Simulation summary

## BaPb2CoO5 in I4/mcm
r2SCAN results
ρ: 8.11 g cm⁻³
decomposition energy ΔE_d (compound minus competing phases): 121 meV per atom
cohesive energy of the solid: 4.53 eV atom⁻¹